Calculated properties

Task: estimate the DFT (LDA) result for the SnSSe-on-HfSe2 bilayer, AbC CbA stacked, with the SnSSe layer ordered Se-Sn-S upward (bottom-up stacking notation, uppercase anions, strained into a commensurate 1×1 cell) (remark: not checked against measurements).
Answer: total energy minus that of the AbC AcB-stacked structure 78.43 meV per unit cell, interlayer distance between facing atomic planes 3.555 Å and electrostatic potential difference (vacuum above minus vacuum below) -217.5 mV